SnGe3 (R3m), neutral Sn vacancy (site 2 of 2), 32-atom cell by OFR2 -> density of states N(E) averaged over approximately EF ± 0.4 eV 0.230 states/eV per atom
InAl3GaSb5 (Cm, #8) by HSE -> theoretical band gap Eg 1.33 eV